Simulation summary

low-density amorphous InGaZnO<sub>4</sub> (4.75 g/cm³), O vacancy holding one H (charge 0; as H on metal; the missing O was bonded to 2 In and 1 Zn; nearest metals In at 2.1 Å, Zn at 2.5 Å, In at 2.5 Å, Zn at 2.6 Å and Zn at 3.7 Å)
functional: HSE06 on r2SCAN geometries
remark: not checked against measurements; a learned potential made the glass; this form is never the stable one in HSE06
standard deviation of the full EPR spectrum due to In, Ga and H hyperfine splittings: 784.4 mT
rms width of the whole ESR spectrum from In, Ga and H hyperfine coupling with the dominant nucleus omitted: 12.4 mT
spin-density participation ratio normalised to a cell of about 170 atoms: 0.017